Q: What does PBEsol on HSE06 geometries give for Cd on In's site in bixbyite In2O3 in Ia-3 (charge 0, spin 1/2, on the In site with 6 O at a mean 2.19 Å, about C2 symmetry, nucleus: In with 6 O at 2.13 to 2.20 Å, 4.14 Å from the atom with the most spin, mean of 2 alike) (remark: the isotropic part lacks core polarization)?
A: The indium-115 isotropic HFC constant is -25.1 MHz and the ¹¹⁵In dipolar hyperfine coupling T (A∥ = A_iso + 2T) is -0.21 MHz.